Computed values

compound & space group & system & method & result \\
\hline
BiCuSeO & P4/nmm & at 7.5 GPa & PBEsol & average volume per atom 15.7 Å3/atom \\
InGa$_{2}$AlO$_{6}$ & Cm & +1% biaxial strain in the (010) plane & PBE & unit cell dimension a 12.87 angstrom; unit-cell edge length b 3.122 angstrom; unit-cell parameter c 6.022 angstrom; crystal density 5.312 g/cm^3; mean distance to the closest neighbouring atom 1.880 angstrom; distance from aluminum to the closest atom in its first coordination shell 1.778 angstrom \\